Compound	System	Method	Shortest adsorbate-to-substrate O–Ru bond distance [Å]	max. C-H bond length (adsorbate) [Å]	Carbon–carbon bond length in the adsorbate [Å]	d_C–O of the adsorbed species [Å]	d_O–H of the adsorbed species [Å]
PF3-precovered Ru(0001) (2.9 PF3 per nm²) with adsorbed CH3CH2OH	supercell area of 1.02 nm²	rev-vdW-DF2	2.25	1.11	1.51	1.47	0.98